First-principles data

Task: estimate the r2SCAN+rVV10 result for HNMe2 adsorbed on GaAs(100)-(2×2), ending in As-S pairs (molecularly adsorbed at 0.78 per nm²) (remark: not checked against measurements).
Answer: adsorption energy (negative if bound) -1.06 eV

Q: What does ωB97M-V//r2SCAN+rVV10 give for SiH2(NEt2)2 adsorbed on fluorinated β-Ga2O3(010), with 2.9 terminal F and 8.7 bridging F per nm² (molecularly adsorbed at 0.49 per nm²) (remark: not checked against measurements; the surface is metastable, as it has a lower form)?
A: The adsorption energy (negative if bound) is -2.39 eV.

Q: What does optB88-vdW//rev-vdW-DF2 give for Rh(acac)(CO)2 on Rh(211) at a precoverage of 11.2 B per nm² (1.78 nm² cell, acac: acetylacetonate) (remark: the same calculation in rev-vdW-DF2 missed its lab check on clean surfaces; the surface itself rearranges)?
A: The adsorption energy (negative if bound) is -3.37 eV.

Q: What does optB88-vdW//rev-vdW-DF2 give for MoCp2Cl2 adsorbed on Mo(110) precovered with 11.4 O per nm² (A = 1.75 nm²) (remark: the same calculation in rev-vdW-DF2 missed its lab check on clean surfaces; the layer has a lower arrangement that the search missed)?
A: The adsorption energy (negative if bound) is -2.85 eV.

Q: What does rev-vdW-DF2//r2SCAN+rVV10 give for PH3 adsorbed on α-cristobalite SiO2(101) with 4.9 Cl per nm² (coverage 0.61 per nm², intact) (remark: not checked against measurements)?
A: The adsorption energy (negative if bound) is -0.19 eV.

Q: What does rev-vdW-DF2//r2SCAN+rVV10 give for BF3 adsorbed on bare monoclinic HfO2(001) (coverage 0.95 per nm², intact) (remark: not checked against measurements; partly dissociated, with a bond stretched by over 18%; the surface is metastable, as it has a lower form; at best metastable, as a reacted form is lower in r2SCAN+rVV10; a bond of the surface opens)?
A: The adsorption energy (negative if bound) is -2.61 eV.

Q: What does rev-vdW-DF2 give for Al(CH3)3_ad on the mixed Al–Rh termination of RhAl(110) already covered by Rh adatoms at an areal density of 15.8 nm⁻² (A = 1.01 nm²) (remark: this method missed its lab check on clean surfaces; a bond is so stretched that an adsorbate may be little more than its pieces; an adsorbed state may be short-lived; it may split as it lands)?
A: The adsorption energy (negative if bound) is -2.52 eV and the change in adsorption energy from the clean surface (positive if weaker) is -1.05 eV.

Q: What does rev-vdW-DF2 give for HBr/HfSi(210) (Si termination, lattice parameters b < c < a) (remark: this method missed its lab check)?
A: The adsorption energy (negative if bound) is -0.60 eV.

Task: estimate the RPBE//rev-vdW-DF2 result for CH3 on Al3Ta(110) with Al termination and an Ta precoverage of 17.9 per nm² (A = 1.4 nm²) (remark: the same calculation in rev-vdW-DF2 missed its lab check on clean surfaces).
Answer: adsorption energy (negative if bound) -2.67 eV and change in adsorption energy from the clean surface (positive if weaker) -0.88 eV

Q: What does rev-vdW-DF2//r2SCAN+rVV10 give for acetylacetone (enol) adsorbed on chlorinated α-Al2O3(0001), with 5.1 terminal Cl and 5.1 bridging OH per nm² (molecularly adsorbed at 0.73 per nm²) (remark: not checked against measurements)?
A: The adsorption energy (negative if bound) is -0.96 eV.

Task: estimate the rev-vdW-DF2//r2SCAN+rVV10 result for EtSH adsorbed on InP(100)-(2×2), ending in P dimers with one H each (molecularly adsorbed at 0.72 per nm²) (remark: not checked against measurements).
Answer: adsorption energy (negative if bound) -0.47 eV

Q: What does rev-vdW-DF2//r2SCAN+rVV10 give for SiMe3(NHSiMe3) adsorbed on bare wurtzite ZnO(10-10) (molecularly adsorbed at 0.54 per nm²) (remark: not checked against measurements; at best metastable, as a reacted form is lower in r2SCAN+rVV10)?
A: The adsorption energy (negative if bound) is -1.41 eV.

Q: What does rev-vdW-DF2 give for Al(C2H5)Cl2 on the Al-terminated (100) surface of NiAl (remark: this method missed its lab check)?
A: The adsorption energy (negative if bound) is -2.62 eV and the formation energy (against Al(s), CH4(g), HCl(g) and H2(g)) is -3.37 eV.

Task: estimate the optB88-vdW//rev-vdW-DF2 result for H2 adsorbed on Si-terminated tetragonal WSi2(112) precovered with 9.6 Cl per nm² (1.24 nm² cell) (remark: the same calculation in rev-vdW-DF2 missed its lab check on clean surfaces; a stray imaginary mode, so a lower structure may lie near; the surface itself rearranges; the layer rearranges into a lower form than its reference; the search may have missed a lower arrangement of the layer; may include a further rebuilding of the surface).
Answer: adsorption energy (negative if bound) -0.06 eV and change in adsorption energy from the clean surface (positive if weaker) 0.02 eV

Task: estimate the optB88-vdW//rev-vdW-DF2 result for N2H4 on Cp-precovered Ir(111) (1.9 Cp/nm²) (A = 1.61 nm²) (remark: the same calculation in rev-vdW-DF2 missed its lab check on clean surfaces; the layer has a lower arrangement that the search missed).
Answer: adsorption energy (negative if bound) -1.39 eV

Task: estimate the RPBE-D3//r2SCAN+rVV10 result for Hf(OiPr)4 adsorbed on Si0.5Ge0.5(100)-(2×1), with one H on each dimer atom (molecularly adsorbed at 0.41 per nm²) (remark: not checked against measurements; one random arrangement of the alloy; counts from the monomer, though the vapour can be largely dimers; at best metastable, as a reacted form is lower in r2SCAN+rVV10).
Answer: adsorption energy (negative if bound) -0.79 eV

Q: What does RPBE//rev-vdW-DF2 give for HCHO adsorbed on Ru(0001) already carrying 11.8 F adatoms per square nanometre (A = 1.02 nm²) (remark: the same calculation in rev-vdW-DF2 missed its lab check on clean surfaces)?
A: The adsorption energy (negative if bound) is -0.43 eV and the change in adsorption energy from the clean surface (positive if weaker) is 0.16 eV.

Task: estimate the vdW-DF2 result for 3MS on a bare Ta(110) slab (molecularly adsorbed at 0.81 per nm²) (remark: the same calculation in r2SCAN+rVV10 missed its lab check; at best metastable, as a reacted form is lower in r2SCAN+rVV10).
Answer: adsorption energy (negative if bound) -0.52 eV

Task: estimate the rev-vdW-DF2 result for tmeda adsorbed on Co/Si-terminated CoSi2(110) (tmeda: tetramethylethylenediamine) (remark: this method missed its lab check).
Answer: adsorption energy (negative if bound) -1.50 eV and formation energy (against CH4(g), NH3(g) and H2(g)) 4.25 eV

Task: estimate the HSE06-D3//r2SCAN+rVV10 result for Ti(NMe2)4 adsorbed on GaN(0001), with OH on three in four of the top Ga atoms and H2O on the rest (molecularly adsorbed at 0.95 per nm²) (remark: not checked against measurements; the slab has an unscreened polarization field; the surface is metastable, as it has a lower form; at best metastable, as a reacted form is lower in r2SCAN+rVV10).
Answer: adsorption energy (negative if bound) -0.79 eV

Task: estimate the rev-vdW-DF2 result for Co(acac)2 adsorbed on Co/Si-terminated CoSi(100) precovered with 14.1 Si per nm² (1.56 nm² cell, acac: acetylacetonate) (remark: this method missed its lab check on clean surfaces; the surface itself rearranges; an adsorbed state may be short-lived).
Answer: adsorption energy (negative if bound) -2.36 eV and change in adsorption energy from the clean surface (positive if weaker) 0.54 eV

Task: estimate the r2SCAN+rVV10//rev-vdW-DF2 result for Cl on TaSi2(10-12), Si-terminated and precovered with 15.7 Si adatoms/nm² (A = 1.53 nm²) (remark: the same calculation in rev-vdW-DF2 missed its lab check on clean surfaces; the surface itself rearranges; the layer rearranges into a lower form than its reference; an adsorbed state may be short-lived; the layer has a lower arrangement that the search missed; the layer is metastable).
Answer: adsorption energy (negative if bound) -3.92 eV

Task: estimate the optB88-vdW//rev-vdW-DF2 result for IrCl(CO)3* on Si-terminated IrSi(011) (b < a < c) at a preadsorbed H coverage of 10.2 nm⁻² (A = 1.57 nm²) (remark: the same calculation in rev-vdW-DF2 missed its lab check on clean surfaces; the layer rearranges into a higher form than its reference, and a lower one may exist).
Answer: adsorption energy (negative if bound) -1.89 eV

Q: What does RPBE//rev-vdW-DF2 give for CH3CHCH2/C54-TiSi2(131) (Si/Ti-terminated, axis convention a < b < c) (remark: the same calculation in rev-vdW-DF2 missed its lab check)?
A: The adsorption energy (negative if bound) is -0.44 eV and the formation energy (against CH4(g) and H2(g)) is 2.60 eV.